First-principles data

compound & symmetry & system & theory & remark & result \\
\hline
CaTiO3 & Imma & P dopant on an O site (4-fold site), substituted fraction x = 1/24 & WC & - & net spin moment of the cell 1 μB; largest spin moment on one atom 0.523 μB \\
LiCa2ReO6 & C2/m & neutral vacancy on the Li sublattice, supercell size: 40 atoms & LDA & doubtful: the moment doesn't fit the electron count, so bands are partly filled on this k-mesh & net spin moment of the cell 0.843 μB; largest spin moment on one atom 0.058 μB \\
Li4NbFe3O12 & P2 & neutral Fe-on-Li antisite (site 4 of 4), 40-atom cell & r²SCAN & not the ground state & net spin moment of the cell 21 μB; largest spin moment on one atom 3.789 μB \\
cubic MgO2 & - & Ru dopant on a Mg site, substituted fraction x = 1/8 & vdW-DF-cx & - & net spin moment of the cell 2 μB; largest spin moment on one atom 0.838 μB \\
MgYGaS4 & Imma & neutral Mg-on-Ga antisite, supercell size: 28 atoms & SCAN & doubtful & net spin moment of the cell 0.220 μB; largest spin moment on one atom 0.033 μB \\
Sr2TiPtO6 & I4/m & Ga dopant on a Pt site, substituted fraction x = 1/4 & r2SCAN+D3(BJ) & doubtful: the moment doesn't fit the electron count, so bands are partly filled on this k-mesh & net spin moment of the cell 0.556 μB; largest spin moment on one atom 0.113 μB \\
Cu2Te2O5Cl2 & P-4 & S substituting for Cl, 12.5% S & r²SCAN & not the ground state & net spin moment of the cell 7 μB; largest spin moment on one atom 0.661 μB \\
Cr2TiHf2N5 & R-3m & neutral Cr-on-Ti antisite, supercell size: 40 atoms & HSE & doubtful & net spin moment of the cell 23.72 μB \\
NaAgTl2F6 & R3 & O dopant on a F site (2-fold site), substituted fraction x = 1/18 & OFR2 & - & net spin moment of the cell 1 μB; largest spin moment on one atom 0.454 μB \\
rhombohedral LaAlO3 & R-3c & Ta dopant on an Al site, substituted fraction x = 1/8 & WC & - & net spin moment of the cell 2 μB \\
orthorhombic CuGeO3 & - & S dopant on an O site (3-fold site), substituted fraction x = 1/18 & r2SCAN+D3(BJ) & not the ground state & net spin moment of the cell 6 μB; largest spin moment on one atom 0.719 μB \\
K2ScTlI6 & R3 & neutral Tl-on-I antisite (site 1 of 2), supercell size: 30 atoms & GGA-PBEsol & - & net spin moment of the cell 0.000 μB; largest spin moment on one atom 0.180 μB \\
Li4CuCl5 & R3m & neutral Li vacancy (site 1 of 4), 40-atom cell & BEEF-vdW & doubtful: the moment doesn't fit the electron count, so bands are partly filled on this k-mesh & net spin moment of the cell 0.797 μB; largest spin moment on one atom 0.164 μB \\
MoSCl3 & P-1 & P dopant on a S site, substituted fraction x = 1/8 & DD-r2SCANH & - & net spin moment of the cell 7 μB; largest spin moment on one atom 1.158 μB \\
Fr2MoAgBr6 & Fm-3m & Cs dopant on a Fr site, substituted fraction x = 1/8 & OFR2 & - & net spin moment of the cell 12 μB; largest spin moment on one atom 2.467 μB \\
PdPbF6 & R-3 & O dopant on a F site, substituted fraction x = 1/24 & vdW-DF-cx & - & net spin moment of the cell 1 μB; largest spin moment on one atom 0.599 μB \\
β-Ge3N4 & P63/m & Ni substituting for Ge, 8.33% Ni & MS-B86bl & - & net spin moment of the cell 4 μB; largest spin moment on one atom 1.837 μB \\
ζ-Nb2O5 & - & Li dopant on a Nb site, substituted fraction x = 1/8 & r2SCAN-L & - & net spin moment of the cell 4 μB; largest spin moment on one atom 1.162 μB \\
Al7P2As3Sb2 & R3m & Si dopant on a P site (site 2 of 2), substituted fraction x = 1/8 & LDA & doubtful & net spin moment of the cell 0.000 μB; largest spin moment on one atom 0.000 μB \\
Ga3AlB3N7 & R3m & O dopant on a N site (site 7 of 7), O doping level: 3.57% & B1WC & doubtful & net spin moment of the cell 0.000 μB; largest spin moment on one atom 0.000 μB \\
Hf2MoO6 & C2/m & vanadium dopant on a Hf site, V doping level: 12.5% & HISS & - & net spin moment of the cell 9 μB; largest spin moment on one atom 1.713 μB \\
bixbyite In2O3 & Ia-3 & Ag dopant on an In site (site 1 of 2), substituted fraction x = 1/16 & SCAN+rVV10 & - & net spin moment of the cell 2 μB; largest spin moment on one atom 0.747 μB \\
Sr2HfSnO6 & P21/c & Sc substituting for Hf, 1 in 4 & r2SCAN+rVV10 & - & net spin moment of the cell 0.953 μB; largest spin moment on one atom 0.096 μB \\
GdCuOSe & P4/nmm & Sb substituting for Se, 1 in 8 & r²SCAN & doubtful & net spin moment of the cell 56.33 μB; largest spin moment on one atom 6.914 μB \\